First-principles data

When Ca2Ni3 [P-3m1] is calculated with r²SCAN (remark: without LO-TO splitting), the highest Γ-point phonon frequency is 290 cm-1.

When tetragonal Na2GaBO4 [No. 82] is calculated with GGA-PBEsol (remark: without LO-TO splitting), the highest Γ-point phonon frequency is 856 cm-1.

When Cd2SeTe [P-4m2] (+1% uniaxial strain along [100]) is calculated with Stillinger-Weber (force field) (remark: without LO-TO splitting), the highest Γ-point phonon frequency is 241 cm-1.

When triclinic C8H6I4 [No. 2] is calculated with rVV10 (remark: without LO-TO splitting), the highest Γ-point phonon frequency is 3094 cm-1.

When Rb3CoH6 [Fm-3m] is calculated with N12 (remark: without LO-TO splitting), the highest Γ-point phonon frequency is 1770 cm-1.

When Ti2SiBiTe2 [P-4m2] is calculated with LDA (remark: without LO-TO splitting), the highest Γ-point phonon frequency is 279 cm-1.

When MgAgHg2Te4 [Ama2] is calculated with PET-MAD-S 1.6 (machine-learned potential) (remark: without LO-TO splitting), the highest Γ-point phonon frequency is 251 cm-1.

When orthorhombic Sr2LiAuP2 [No. 25] is calculated with PET-MAD-S 1.6 (machine-learned potential) (remark: without LO-TO splitting), the highest Γ-point phonon frequency is 439 cm-1.

When trigonal KMnBiCl6 [No. 149] is calculated with PET-OMat-S (machine-learned potential) (remark: without LO-TO splitting), the highest Γ-point phonon frequency is 244 cm-1.

We ran rVV10 on HfVSeTe3 [Pm] (remark: without LO-TO splitting) and found that its highest Γ-point phonon frequency is 222 cm-1.

When Ca3HfZrO7 [I4mm] is calculated with MACE-MPA-0 (machine-learned potential) (remark: without LO-TO splitting), the highest Γ-point phonon frequency is 787 cm-1.

We ran PET-MAD-S 1.6 (machine-learned potential) on trigonal Nb3TiC2Ge2 [No. 156] (remark: without LO-TO splitting) and found that its highest Γ-point phonon frequency is 590 cm-1.

When monoclinic ordered Hf0.5Zr0.5Si0.5Ge0.5 [No. 11] is calculated with PET-OMat-S (machine-learned potential) (remark: without LO-TO splitting), the highest Γ-point phonon frequency is 372 cm-1.

We ran PET-MAD-S 1.6 (machine-learned potential) on monoclinic Ge2BiSbS6 [No. 8] (remark: without LO-TO splitting) and found that its highest Γ-point phonon frequency is 471 cm-1.

When tetragonal Fe6Co3PdNi2 [No. 123] is calculated with GGA-PBEsol (remark: without LO-TO splitting), the highest Γ-point phonon frequency is 268 cm-1.

When cubic MnAu2Sn [No. 225] is calculated with PET-OMat-S (machine-learned potential) (remark: without LO-TO splitting), the highest Γ-point phonon frequency is 121 cm-1.

When In2ScN3 [P3m1] is calculated with PET-OMat-S (machine-learned potential) (remark: without LO-TO splitting), the highest Γ-point phonon frequency is 617 cm-1.

We ran HISS on tetragonal SrAuP [No. 119] (remark: without LO-TO splitting) and found that its highest Γ-point phonon frequency is 346 cm-1.

When beta-AgLi [No. 221] is calculated with MACE-MPA-0 (machine-learned potential) (remark: without LO-TO splitting), the highest Γ-point phonon frequency is 298 cm-1.

We ran PET-OMat-S (machine-learned potential) on monoclinic Ni8SbP2 [No. 12] (remark: without LO-TO splitting) and found that its highest Γ-point phonon frequency is 456 cm-1.

We ran GGA-PBEsol on orthorhombic ordered Si0.5Ge0.25Sn0.25 [No. 25] (+4.5% (001) biaxial strain, out-of-plane dimension fixed) (remark: without LO-TO splitting) and found that its highest Γ-point phonon frequency is 382 cm-1.

We ran SevenNet-l3i5 (machine-learned potential) on cubic Ca6Sc2O [No. 225] (remark: without LO-TO splitting) and found that its highest Γ-point phonon frequency is 249 cm-1.

When monoclinic Ir3PtPd3Al [No. 15] is calculated with GGA-PBEsol (remark: without LO-TO splitting), the highest Γ-point phonon frequency is 280 cm-1.

We ran GAM on hexagonal RbTlSc2Se4 [No. 187] (remark: without LO-TO splitting) and found that its highest Γ-point phonon frequency is 258 cm-1.

We ran GGA-PBEsol on tetragonal BaPt2Sb2 [No. 139] (remark: without LO-TO splitting) and found that its highest Γ-point phonon frequency is 166 cm-1.

When orthorhombic C12H14Ru [No. 19] is calculated with r2SCAN+D3(BJ) (remark: without LO-TO splitting), the highest Γ-point phonon frequency is 3198 cm-1.

We ran GGA-PBEsol on AlP [F-43m] (on the lattice of AlAs) (remark: without LO-TO splitting) and found that its highest Γ-point phonon frequency is 379 cm-1. Experimentally, unstrained AlP (zincblende, F-43m) has a zone-centre TO phonon of 54.5 meV.

We ran MACE-MPA-0+D3(BJ) (machine-learned potential) on trigonal ScBi3Sb2S9 [No. 156] (remark: without LO-TO splitting) and found that its highest Γ-point phonon frequency is 329 cm-1.

We ran PET-MAD-S 1.6 (machine-learned potential) on tetragonal ordered CaMg0.5Zn1.5Ag2 [No. 115] (remark: without LO-TO splitting) and found that its highest Γ-point phonon frequency is 232 cm-1.

We ran GGA-PBEsol on cubic MgYIr4 [No. 216] (remark: without LO-TO splitting) and found that its highest Γ-point phonon frequency is 250 cm-1.

When tetragonal Pt8Cu [No. 139] is calculated with GFN1-xTB (tight binding) (remark: without LO-TO splitting), the highest Γ-point phonon frequency is 141 cm-1.

When tetragonal V3Te [No. 121] is calculated with PET-OMAD-S (machine-learned potential) (remark: without LO-TO splitting), the highest Γ-point phonon frequency is 321 cm-1.